* hexagonal Ru (space group P63/mmc), Au impurity on the (0001) surface, unreconstructed vicinal (01-19) surface with alternating A and B steps, mean terrace width 10.5 Å, close-packed B step (triangular microfacet), Au adatom at a terrace hcp site, one Au per 8.1 Å of step length: GGA-PBEsol (remark: not checked against measurements; on a coarse k-mesh) relative energy ΔE with respect to the preferred terrace adatom site 0.01 eV
* cubic Cu (space group Fm-3m), Mo impurity on the (111) surface, 12.4 Å terraces separated by type-A steps on unreconstructed (557), with one Mo atom adsorbed in a threefold hcp terrace hollow for every 7.6 Å of step: GGA-PBEsol (remark: not checked against measurements; on a coarse k-mesh) relative energy ΔE with respect to the preferred terrace adatom site 0.02 eV
* cubic Pd (space group Fm-3m), In impurity on the (111) surface, (557) vicinal, no reconstruction, ⟨110⟩/{100} steps, terrace width 13.4 Å, In terrace adatom (fcc hollow), In–In separation 8.2 Å along the step direction: GGA-PBEsol (remark: not checked against measurements; on a coarse k-mesh) relative energy ΔE with respect to the preferred terrace adatom site 0.03 eV
* cubic Rh (space group Fm-3m), Ni impurity on the (111) surface, (332) vicinal, no reconstruction, step B (close-packed, triangular microfacet), 12.3 Å terraces, Ni_ad on the terrace (fcc hollow), 1 Ni/8.0 Å of step: GGA-PBEsol (remark: not checked against measurements; on a coarse k-mesh) relative energy ΔE with respect to the preferred terrace adatom site 0.03 eV